Calculated properties

When the insertion SiHCl$_3$(g) + GeH$_2$(g) → GeH$_2$ClSiHCl$_2$(g) is calculated with ωB97X-D3(BJ), the Hirshfeld atomic charge q(Si) in the product is 0.27 e and the Hirshfeld atomic charge q(Ge) in the product is 0.25 e.